DFT results

According to RPBE//r²SCAN+rVV10, the reaction Cl* + H* → HCl(g) (recombinative desorption) with one atom from each of two neighbouring top atoms that aren't dimerised (SiH-Cl and SiH-H) on otherwise H-terminated Si(001)-2×1 with −3.0% in-plane strain (2.22 nm² supercell) (remark: r2SCAN+rVV10 missed its lab check on barriers; a lower path may exist) has an activation barrier of 1.90 eV and a reverse barrier (from the adsorbed products) of 1.53 eV.
At the DD-PBE0 level, a substitutional chlorine impurity (Cl_O) in an amorphous oxide of Ga and Zn in the atomic ratio 1:5 (O site whose first shell was Zn at 1.82, 2.05, 2.12 and 2.18 Å, electron chemical potential at the CBM, atomic chemical potentials set by ½Cl2 and ½O2) (remark: a learned potential made the glass; not checked against measurements; one site in one model) shows a formation energy (charge +1) of 1.68 eV and a formation energy (charge -1) of 1.33 eV.
At the r²SCAN+rVV10 level, wurtzite GaN with Be on 12.5% of the cation sites and compensating vacancies on 4.17% of the N sites (stress-free, one quasi-random Ga42Be6N46 cell) shows a mean Bader charge of Ga of 1.65 e, a mean Bader charge of Be of 1.72 e and a mean Bader charge of N of -1.74 e.
According to ωB97M-V without VV10//ωB97X-D3(BJ), gaseous ZnH(OEt) (name: ethoxohydridozinc) (remark: not checked against measurements) has a mean static electronic polarizability of 8.19 Å³.
According to DD-PBE0 on HSE06 geometries, a vacancy of Ga in zinc-blende GaAs (F-43m) (charge -1, spin 1, about C3v symmetry, nucleus: As with 4 Ga at 2.45 to 2.47 Å, 4.12 Å from the atom with the most spin, mean of 3 alike) (remark: probably depends on the cell's size) has a quadrupole coupling eQVzz/h of ⁷⁵As of 8.76 MHz and a net spin on the atom (in its Voronoi cell) of 0.030 electrons.
At the B2GP-PLYP-D3(BJ)//ωB97X-D3(BJ) level, the vapor-phase elimination of atomic Br from TaBr4 to give TaBr3 (remark: not checked against measurements; a ground state's spin is unsure) shows a bond dissociation energy at 0 K of 3.98 eV.
At the r²SCAN+rVV10 level, the short-circuited Pt/PbTiO3/Pt heterostructure (tetragonal P4mm film, all layers (001)-oriented) (17 cation planes thick, ending in TiO2, fcc Pt strained to fit the film, abrupt single-domain model, with Sn in place of all the outermost cations at its top interface, polarized away from the top interface, planes counted from the interface that the polarization points away from) (remark: not checked against measurements) shows a mean cation Bader charge in cation plane 1 of 2.51 e, a mean cation Bader charge in cation plane 2 of 1.38 e, a mean cation Bader charge in cation plane 3 of 2.29 e, a mean cation Bader charge in cation plane 4 of 1.43 e, a mean cation Bader charge in cation plane 5 of 2.29 e and a mean cation Bader charge in cation plane 6 of 1.43 e.
At the r²SCAN+SOC + Boltzmann transport with a constant relaxation time level, LaPdIn2 (Cmcm) (relaxed using the r2SCAN functional, a the shortest axis and b the longest) (remark: the same calculation in r2SCAN missed its lab check on Hall coefficients for a constant mean free path; a component's sign depends on the scattering that is assumed) shows an ordinary weak-field Hall coefficient at 295 K (negative if electron-like) (field along a) of 0.982 ×10⁻¹⁰ m³/C, an ordinary weak-field Hall coefficient at 295 K (negative if electron-like) (field along b) of -2.02 ×10⁻¹⁰ m³/C, an ordinary weak-field Hall coefficient at 295 K (negative if electron-like) (field along c) of 3.63 ×10⁻¹⁰ m³/C and an ordinary weak-field Hall coefficient at 295 K (negative if electron-like) (averaged over directions) of 0.866 ×10⁻¹⁰ m³/C.
At the PBEsol level, Mo_6 on clean tetragonal W2N(001) (β-Mo2N structure) (lowest in energy among the flat-lying isomers) (remark: the surface is metastable, as it has a lower form) shows a shortest Mo-Mo distance within the cluster of 2.48 Å, a shortest distance to a surface N atom of 2.00 Å, a net Bader charge on the cluster of 0.32 e, a net Hirshfeld spin moment on the cluster of 0.0 μB and an adhesion energy against the free cluster frozen in this shape (positive if bound) of 24.02 eV.
According to r²SCAN molecular dynamics, one impact of a neutral 6.8 eV Xe atom on pristine Pt(111) (incident at 30° from the normal, on a line that passes 0.53 Å from Pt at the top and 0.58 Å from Pt 2.3 Å below the top, slab at 0 K, depths below the host's highest atom, negative above it) (remark: one trajectory, not a mean) has a depth of the projectile (at 130.2 fs) of -1.82 Å, a depth of the projectile (at 172.2 fs) of -2.34 Å, a depth of the projectile (at 208.2 fs) of -2.87 Å, a depth of the projectile (at 244.2 fs) of -3.41 Å and a depth of the projectile (at 280.2 fs) of -3.94 Å.
At the HSE06 on r²SCAN geometries level, an O atom (bonded to 2 In and 1 Ga; 3.34 Å from the defect) at interstitial H (charge -1; as a hydroxyl; nearest metals Zn at 2.3 Å, In at 2.6 Å, Zn at 2.9 Å, In at 2.9 Å and Ga at 2.9 Å) in underdense amorphous InGaZnO4 of density 5.53 g/cm³ (remark: such values missed their lab check; a learned potential made the glass; metals trap two of the electrons, and in HSE06 such forms are almost never as stable as charge +1) shows a quadrupole coupling C_Q of ¹⁷O of 5.21 MHz.
At the ωB97M-V with measured sublimation enthalpies and rev-vdW-DF2's formation energy of the solid level, the reaction [RuCl2(CO)3]2(g) + 5/3 Si3H8(g) → Ru2Si3(s) + 2 SiCl2(g) + 6 CO(g) + 20/3 H2(g) (remark: this method missed its lab check) shows a reaction enthalpy at 298 K of -0.79 eV.
At the ωB97M-V/SMD//B3LYP-D4 level, the wet-etch step in which aqueous H2O2 breaks the W-O bond of the WO3 cluster model WO2(OH)-OWO2OH while keeping its own O-O bond (3 extra explicit H2O, [etchant] = 1 M, incoming ligand coordinates to the metal first) (remark: this method missed its lab check; a lower path may exist; the metal has fewer neighbors than in many solids, so may react far more easily than its film; the metal may hold too few waters; ωB97M-V's barriers on metals are below measured ones; forms with a further bridge, which can be much lower, were left out) shows a gas-phase electronic part of the Gibbs energy barrier at 25 °C of 109.4 kJ/mol, a continuum solvation part of the Gibbs energy barrier at 25 °C of -35.2 kJ/mol, a zero-point part of the Gibbs energy barrier at 25 °C of -10.0 kJ/mol, a thermal enthalpy part of the Gibbs energy barrier at 25 °C of -3.4 kJ/mol and an entropic (-TΔS) part of the Gibbs energy barrier at 25 °C of 5.6 kJ/mol.
According to rev-vdW-DF2, CHNH2* → CNH2* + H* on Mo(111) (remark: this method missed its lab check) has an activation barrier from the adsorbed reactant of 0.20 eV.
According to RPBE, Cl on the Al site at the (101)[010] symmetric tilt grain boundary in θ-CuAl2 (A = 0.92 nm² per solute) (remark: not checked against measurements; a lower structure of the clean boundary exists) has a Rice-Wang change in the work of separation per solute atom (negative if embrittling) (solute at its most stable site on either fracture surface) of -1.72 eV.
According to RPBE//PBE0-D3(BJ), the gas-phase reaction BH2I → BHI + H (remark: not checked against measurements) has a reaction enthalpy at 298 K of 404.2 kJ/mol.
According to r²SCAN+rVV10, monoclinic (P21/c) Hf0.5Zr0.5O2 with Ge on 6.25% of the cation sites (clamped to the polar phase's (001) plane at +2% biaxial strain, in its own lowest orientation, one quasi-random Hf15Zr15Ge2O64 cell) has a volume per cation site of 34.70 Å³ and a mean in-plane stress (positive if tensile) of 1.4 GPa.
At the LAK on r²SCAN geometries level, an O atom (bonded to 1 In, 1 Ga and 1 Zn at 1.81 to 2.10 Å) in amorphous In-Ga-Zn oxide (In:Ga:Zn = 2:2:1) (defect-free, quenched sample 2) (remark: such values missed their lab check; a learned potential made the glass; the sign means little, as η is near 1) shows a quadrupole coupling C_Q of ¹⁷O of -4.90 MHz.
At the HSE06 level, interstitial O in amorphous In-Ga oxide (In:Ga = 1:1) (at a site where it rests at charge 0 as a peroxide ion, with O bonded to In at 2.24 Å, In at 2.39 Å, In at 2.63 Å, and O bonded to In at 2.13 Å, In at 2.17 Å, Ga at 2.34 Å) (remark: a learned potential made the glass; not checked against measurements, and a related check on crystals missed; a single hole may be bound too weakly; one site in one model; a lower form of another sort isn't counted) shows an effective correlation energy U of -0.93 eV.
According to transition-state theory on r²SCAN+rVV10, the ligand transfer O* + SO2Cl2 → O-SO2Cl* + Cl*, which hands Cl to a top Zn atom (originally bonded to 3 O) on clean wurtzite ZnO(10-10) surface (1.34 nm² supercell) (remark: not checked against measurements) has a log10 of the rate of crossing the barrier in s⁻¹ (from the gas at 1 Torr, per free site, 150 °C) of 4.4, a log10 of the rate of crossing the barrier in s⁻¹ (from the gas at 1 Torr, per free site, 250 °C) of 3.7, a log10 of the rate of crossing the barrier in s⁻¹ (from the gas at 1 Torr, per free site, 350 °C) of 3.2, a log10 of the rate constant of crossing the barrier in s⁻¹ (from the adsorbed state, 150 °C) of 7.1, a log10 of the rate constant of crossing the barrier in s⁻¹ (from the adsorbed state, 250 °C) of 8.0 and a log10 of the rate constant of crossing the barrier in s⁻¹ (from the adsorbed state, 350 °C) of 8.7.
At the r²SCAN+rVV10 level, HfCl4 adsorbed on a full inhibitor layer of butanoic acid (bound by nPrCOOH + NH2* → C4H7O2* + NH3; 4.3 per nm²), less one molecule per cell, on amorphous Si3N4 with surface densities of 4.3 NH2 and 4.3 NH per nm² (surface cell area 1.16 nm²) (remark: not checked against measurements; one patch of a glass that a learned potential made; the slab has a lower form) shows a molecular adsorption energy (negative if bound) of -1.49 eV.
At the r2SCAN level, an O atom (bonded to 1 In and 3 Zn; 3.54 Å from the defect) at an O vacancy (charge +2; the missing O was bonded to 4 Zn; nearest metals Zn at 2.1 Å, Zn at 2.5 Å, Zn at 2.6 Å, Zn at 2.7 Å and Zn at 3.7 Å) in amorphous In-Zn oxide (In:Zn = 1:5) (remark: such values missed their lab check; a learned potential made the glass; includes a lasting rearrangement of the glass) shows a quadrupole coupling C_Q of ¹⁷O of 3.45 MHz and a field-gradient asymmetry η of 0.21.
At the r2SCAN level, silicon dangling bond with two Si neighbors and one O neighbor, near the interface between Si(001) and HfSiO4 (0.6 Å into the Si from interface 2, the lower (001) face of Si against HfSiO4, total charge 0, reaction: Si• + H2O → Si-OH + H) (remark: one path at one site in one model; the bonds that change differ from those named; the released atom ends up bonded, not free; the products have a lower arrangement; only H's modes are counted; not checked against measurements) shows a zero-point correction to the forward barrier (with hydrogen) of -0.163 eV, a zero-point correction to the forward barrier (with deuterium) of -0.116 eV, a zero-point correction to the reverse barrier (with hydrogen) of -0.078 eV, a zero-point correction to the reverse barrier (with deuterium) of -0.056 eV, a zero-point correction to the reaction energy (with hydrogen) of -0.085 eV and a zero-point correction to the reaction energy (with deuterium) of -0.060 eV.
According to PBEsol, the band of the torsion of NH3 bonded to Al (mixed with the motion of the slab's own bonds; one mode per cell) on AlN(0001) covered by 3/4 ML NH2 + 1/4 ML NH3 at Al atop sites (1.0 nm² surface cell) (remark: not checked against measurements; the slab has an unscreened polarization field; rough, from few k-points) has an infrared intensity (per cell, summed over both in-plane directions) of 0.7 km/mol.